formula; symmetry; system; functional; computed bandgap energy [eV]; experiment
GaScAl2O6; No. 146; -; PBE0; 6.97; -
AlN; F-43m; (110) surface, 6.2 Å film; HSE03; 3.41; bulk AlN (zinc blende, F-43m): band gap 5.34 eV (indirect)